Calculated properties

With DFT (r2SCAN), we obtain for SrHg3B4O10 in P1 a modulus of rigidity (G) of 17 GPa and a modulus of elasticity of 46 GPa.